{"compound": "Y4GaTe3", "space_group": "P2/c", "system": "(10-1) surface", "method": "RPBE", "DFT (RPBE) adsorption energy for N* [eV]": -1.00}
{"compound": "monoclinic Y12PdBi6Se5", "space_group": "C2/m, monoclinic", "method": "RPBE", "DFT (RPBE) adsorption energy for N* [eV]": -0.78}
{"compound": "rhombohedral LuScSeS", "space_group": "R3m, rhombohedral", "method": "RPBE", "DFT (RPBE) adsorption energy for N* [eV]": -1.20}
{"compound": "monoclinic Mn2Co5Ir13(001) slab", "space_group": "Cm, monoclinic", "method": "RPBE", "DFT (RPBE) adsorption energy for N* [eV]": -0.32, "DFT (RPBE) adsorption energy for O* [eV]": 0.60, "ΔE_N* − ΔE_O* (RPBE) [eV]": -0.92}
{"compound": "orthorhombic Mn2P(210) slab", "space_group": "Pnma, orthorhombic", "method": "RPBE", "DFT (RPBE) adsorption energy for N* [eV]": -1.00}
{"compound": "Sc2CO", "space_group": "P-6m2", "method": "RPBE", "remark": "−0.55 eV on another face", "DFT (RPBE) adsorption energy for N* [eV]": -0.81}
{"compound": "orthorhombic Th2Co2In(010) slab", "space_group": "Cmmm, orthorhombic", "method": "RPBE", "DFT (RPBE) adsorption energy for N* [eV]": -1.09}
{"compound": "cubic TaRu3(111) slab", "space_group": "Pm-3m, cubic", "method": "RPBE", "DFT (RPBE) adsorption energy for N* [eV]": -1.12, "DFT (RPBE) adsorption energy for O* [eV]": -0.90, "ΔE_N* − ΔE_O* (RPBE) [eV]": -0.21}
{"compound": "monoclinic TaMoB2", "space_group": "P21/m, monoclinic", "method": "RPBE", "DFT (RPBE) adsorption energy for N* [eV]": -1.32}
{"compound": "tetragonal ReNi23Si8(111) slab", "space_group": "P4/mmm, tetragonal", "method": "RPBE", "DFT (RPBE) adsorption energy for N* [eV]": -0.71, "DFT (RPBE) adsorption energy for O* [eV]": -0.99, "ΔE_N* − ΔE_O* (RPBE) [eV]": 0.28}
{"compound": "LaCo2As2", "space_group": "I4/mmm", "system": "(001) surface", "method": "RPBE", "DFT (RPBE) adsorption energy for N* [eV]": 0.15}
{"compound": "monoclinic BaSr3Ag4", "space_group": "Pm, monoclinic", "method": "RPBE", "remark": "+0.35 eV on another face", "DFT (RPBE) adsorption energy for N* [eV]": -0.15}
{"compound": "cubic La4SiTe3(100) slab", "space_group": "Pm-3m, cubic", "method": "RPBE", "DFT (RPBE) adsorption energy for N* [eV]": -0.91}
{"compound": "trigonal SrLaIn2As3(11-20) slab", "space_group": "P3m1, trigonal", "method": "RPBE", "DFT (RPBE) adsorption energy for N* [eV]": 0.28}
{"compound": "hexagonal ZrSn2(11-21) slab", "space_group": "P6222, hexagonal", "method": "RPBE", "DFT (RPBE) adsorption energy for N* [eV]": -1.03}
{"compound": "orthorhombic Y3Ge2Si(010) slab", "space_group": "Cmcm, orthorhombic", "method": "RPBE", "DFT (RPBE) adsorption energy for N* [eV]": -0.63}